DFT results

With rev-vdW-DF2, we obtain for the CCCHCHCHCHCO adsorbate on Cu(111) a smallest bond length between C of the adsorbate and Cu of the surface of 1.96 angstrom, a smallest bond length between O of the adsorbate and Cu of the surface of 2.10 angstrom, a max. C-C bond length (adsorbate) of 1.44 angstrom and a length of the C–O bond in the adsorbed state of 1.27 angstrom.